{"formula": "TaNi2Sn", "sg": "Fm-3m", "xc": "LDA", "E_form [eV/atom]": -0.2}
{"formula": "Ag3CuIn", "sg": "No. 8", "xc": "r2SCAN", "E_form [eV/atom]": 0.0}
{"formula": "Ca2LaNbO6", "sg": "No. 146", "xc": "PBEsol", "E_form [eV/atom]": -3.1}
{"formula": "MoP2V", "sg": "No. 25", "case": "1/1 SL", "xc": "r2SCAN", "E_form [eV/atom]": -0.8}
{"formula": "Pb5S4Se2Sn", "sg": "No. 164", "xc": "r²SCAN+rVV10", "E_form [eV/atom]": -0.7}
{"formula": "NbSe8Ta3", "sg": "No. 166", "xc": "HSE06+D3(BJ)", "E_form [eV/atom]": -0.9}
{"formula": "CaCdPt2Sr", "sg": "No. 44", "xc": "rev-vdW-DF2", "remark": "doubtful: it includes the strain energy of another functional's geometry", "E_form [eV/atom]": -0.8}
{"formula": "GeSSc2", "sg": "No. 166", "xc": "HSE06", "remark": "doubtful: it includes the strain energy of another functional's geometry", "E_form [eV/atom]": -1.5}
{"formula": "Ag8Cr", "sg": "No. 139", "xc": "MACE-MPA-0 (machine-learned potential)", "E_form [eV/atom]": 0.1}
{"formula": "MoSi4TiZr2", "sg": "No. 6", "xc": "r2SCAN", "E_form [eV/atom]": -0.7}
{"formula": "lanthanum tungsten nitride (LaWN3)", "sg": "No. 11", "xc": "r2SCAN", "E_form [eV/atom]": -1.2}
{"formula": "Au2BNiSc", "sg": "No. 123", "xc": "SevenNet-0 (machine-learned potential)", "E_form [eV/atom]": -0.2}
{"formula": "Hg2S5Te2Zn5", "sg": "No. 160", "xc": "PET-OMat-S (machine-learned potential)", "E_form [eV/atom]": -0.5}
{"formula": "TiNi2Al9", "sg": "P-1", "xc": "LDA", "E_form [eV/atom]": -0.2}
{"formula": "HfPdNiCu", "sg": "Pmmm", "xc": "MS-PBEl", "E_form [eV/atom]": -0.4}
{"formula": "Al2HfTiZn4", "sg": "No. 187", "xc": "BEEF-vdW", "E_form [eV/atom]": 0.0}
{"formula": "InIrMgTi", "sg": "No. 216", "xc": "PET-OMAD-S (machine-learned potential)", "E_form [eV/atom]": -0.4}
{"formula": "Fe3Mn4Ni", "sg": "No. 123", "xc": "MACE-MPA-0 (machine-learned potential)", "E_form [eV/atom]": 0.0}
{"formula": "SrAlGaPo4", "sg": "I222", "xc": "vdW-DF-cx", "E_form [eV/atom]": -0.5}
{"formula": "SSbZn", "sg": "No. 31", "xc": "r2SCAN", "E_form [eV/atom]": -0.3}
{"formula": "Sc3Ru2Al", "sg": "P4/mmm", "xc": "PET-OMat-S (machine-learned potential)", "E_form [eV/atom]": -0.6}
{"formula": "Al4GaInN4P2", "sg": "No. 8", "xc": "HSE06", "E_form [eV/atom]": -0.5}
{"formula": "AgInMgPt", "sg": "No. 216", "xc": "r2SCAN", "E_form [eV/atom]": -0.5}
{"formula": "BeCd3SeTe3", "sg": "No. 160", "xc": "MACE-MPA-0+D3(BJ) (machine-learned potential)", "E_form [eV/atom]": -0.4}